{"formula": "AuPt", "sg": "P4/mmm, tetragonal", "xc": "LDA", "density of electronic states g(E) within roughly 0.4 eV on either side of the Fermi level [states/eV per atom]": 0.782}
{"formula": "ordered Hf0.5Ti0.5O2", "sg": "Pmn21, orthorhombic", "xc": "MACE-MPA-0 (machine-learned potential)", "average volume per atom [Å³/atom]": 19.2}
{"formula": "YLa5O9", "sg": "Cm, monoclinic", "case": "neutral Li interstitial, 30 atoms/cell", "xc": "PBEsol", "total spin magnetic moment of the cell [μ_B]": 1, "largest atomic spin magnetic moment [μ_B]": 0.035}
{"formula": "BP", "case": "Ge substituting for B in a sheet, 1 in 16", "xc": "PBE", "largest atomic spin magnetic moment [μ_B]": 0.059}